gas-phase dissociation W(CO)5(SMe2) → W(CO)5 + Me2S
functional: ωB97M-V//ωB97X-D3(BJ)
remark: not checked against measurements
BDE(0 K): 1.58 eV